First-principles data

r²SCAN run on erbium molybdenum oxide (Er2MoO6) (C2/c, No. 15) (remark: 4f levels left out) finished: theoretical least direct gap = 2.26 eV
HSE run on MgFeSi2O6 (C2/c) finished: theoretical least direct gap = 3.48 eV
r2SCAN+rVV10 run on C8H6O5Zn (Pca21, No. 29) finished: theoretical least direct gap = 3.89 eV
HSE run on Ba3Eu2MoO9 (C2/m) finished: theoretical least direct gap = 2.97 eV
r²SCAN run on ordered Sr0.5Ca0.5Ge2 (F-43m, No. 216) finished: theoretical least direct gap = 0.18 eV
HSE run on silver scandium hafnium sulfide (AgScHfS4) (Imma, No. 74) finished: theoretical least direct gap = 1.56 eV, theoretical band gap with spin-orbit coupling = 1.55 eV, theoretical least direct gap with spin-orbit coupling = 1.55 eV
HSE run on rubidium lanthanum uranium telluride (Rb2LaUTe4) (P2/m, No. 10) finished: theoretical least direct gap = 1.25 eV
HSE run on SO2 (Aea2) finished: theoretical least direct gap = 4.87 eV, theoretical band gap with spin-orbit coupling = 4.09 eV
HSE run on AgGeIrO6 (C2/c) finished: theoretical least direct gap = 1.20 eV
HSE run on NaNpMo2O8 (I-4) finished: theoretical least direct gap = 1.70 eV
GW (G₀W₀@r2SCAN) run on MoO2(HPO4)·H2O (P21/m) finished: theoretical least direct gap = 6.19 eV, quasiparticle weight at valence top = 0.77, quasiparticle weight at conduction bottom = 0.79, theoretical band gap with spin-orbit coupling = 5.99 eV, theoretical least direct gap with spin-orbit coupling = 6.19 eV
r²SCAN run on Mg3O6Po (R-3, No. 148) finished: theoretical least direct gap = 2.34 eV, theoretical band gap with spin-orbit coupling = 2.21 eV